DFT results

1. P6/mmm LaCu₂(101̄0)/Pnma MoO₃(100) junction: r²SCAN+rVV10 smallest cross-interface atomic separation 1.93 angstrom, interfacial dipole -3.66 eV
2. Pm3̄m RuAl(110)/Ama2 Sr₂GeSe₄(100) junction, coincidence cell 2: r²SCAN+rVV10 smallest cross-interface atomic separation 2.36 angstrom, interfacial dipole 1.21 eV